AlSb (F-43m), coherent twin boundary on (111), a rotation twin | LDA on r2SCAN geometries (remark: not checked against measurements) | planar fault energy: 9.6 mJ/m²
C-type Y2O3, nitrogen substitutional on oxygen (NO), charge +4, C1 symmetry, local vibrational mode: the highest of 3 | r²SCAN (remark: its lab check passed, but had no case like this) | harmonic wavenumber: 1079 cm^-1 | harmonic LVM frequency (defect nitrogen as ¹⁵N instead of ¹⁴N): 1057 cm^-1